First-principles data

* GeBiSbSe4 (R3m), two-dimensional (2D) nanosheet, 1 layer thick: DFT-LDA cleavage energy 0.4 J m⁻²